Within DFT (r2SCAN), an O atom (bonded to 1 In and 2 Ga; 3.76 Å from the defect) at an O vacancy holding one H (charge -1; as H on metal; the missing O was bonded to 3 In and 1 Zn; nearest metals Zn at 1.6 Å, In at 1.9 Å, In at 2.4 Å, In at 2.4 Å and Ga at 3.5 Å) in glassy InGaZnO<sub>4</sub> (remark: not checked against measurements; a learned potential made the glass; metals trap two of the electrons, and in HSE06 such forms are almost never as stable as charge +1; without the cell's charged background, about 0.2 eV higher per unit of positive charge; with the core hole its sign may differ) is found to have an initial-state O 1s core-level binding energy shift relative to the O average in the defect-free film of -0.31 eV and an initial-state O 1s core-level shift (CLS) from the same atom's binding energy in the pristine structure of -0.36 eV.